Calculated properties

We ran BEEF-vdW on CuNi$_3$Co$_3$ in R3m (remark: doubtful: it includes the strain energy of another functional's geometry) and found that its formation energy is 0.05 eV per atom.